DFT results

Q: What does DFT-r2SCAN give for Mo at the coincidence interface of Rh(111) with Al-terminated α-Al2O3(0001) (substituting for Rh 3.2 Å from the interface plane, one solute atom per 0.75 nm², matched at 3:1 surface cells, rotated by 30°, Al2O3 strained by -2.2% and -2.2%) (remark: not checked against measurements; an idealized interface, with no sites tried inside the Al2O3; the cell's two interfaces act on each other across the thin layer; the host has moments that may be an artifact)?
A: The energy change on moving the solute from a substitutional site in bulk Rh to the segregation site is -0.28 eV.

Task: estimate the DFT-r2SCAN result for Cl at the Rh/β-Si₃N₄ coincidence phase boundary, (111) plane of Rh against (0001) plane of β-Si₃N₄ (one impurity atom per 1.56 nm², near-coincidence match of 25:3 surface cells, in-plane rotation 30°, misfit accommodated by straining Si₃N₄ 2% and 2%) (remark: not checked against measurements; an idealized interface, with no sites tried inside the Si3N4).
Answer: energy change on moving the solute from a substitutional site in bulk Rh to the most stable segregation site -2.34 eV

Task: estimate the DFT-r2SCAN result for cobalt at the Σ7 (321)[-111] symmetric tilt grain boundary in fcc rhodium (solute on the Rh site 3.4 Å away from the interface plane, boundary area of 0.81 nm² per solute atom) (remark: this method missed its lab check).
Answer: energy change on moving the solute from a substitutional site in bulk Rh to the segregation site -0.04 eV

Q: What does RPBE give for Si segregant at the Ti-terminated Rh(111)/TiN(111) coincidence interface (one impurity atom per 1.00 nm², near-coincidence match of 16:13 surface cells, in-plane rotation 13.9°, misfit accommodated by straining TiN -0.4% and -0.4%) (remark: not checked against measurements; an idealized interface, with no sites tried inside the TiN)?
A: The energy change on moving the solute from a substitutional site in bulk Rh to the most stable segregation site is 0.02 eV.

Task: estimate the DFT-r2SCAN result for Mo at the Rh(111)/α-quartz SiO₂(0001) coincidence interface with O-terminated SiO₂ (most compressed Rh site substituted (one solute per 0.81 nm²), 13:4 commensurate cells, misorientation 13.9°, SiO₂ strains -1.5% and -1.5%) (remark: not checked against measurements; an idealized interface, with no sites tried inside the SiO2).
Answer: energy change on moving the solute from a substitutional site in bulk Rh to the segregation site -1.08 eV

Q: What does RPBE give for Mn at the coincidence heterointerface of Rh(111) on Si-terminated 3C-SiC(111) (one impurity atom per 0.75 nm², near-coincidence match of 4:3 surface cells, in-plane rotation 30°, misfit accommodated by straining SiC 0.7% and 0.7%) (remark: not checked against measurements; an idealized interface, with no sites tried inside the SiC)?
A: The energy change on moving the solute from a substitutional site in bulk Rh to the most stable segregation site is -0.08 eV.